DFT (PBEsol) predicts that Si substituting for Al in TiRuRhAl (F-43m) (1 in 8) has a DOS within ~0.4 eV of EF of 0.348 states/eV per atom.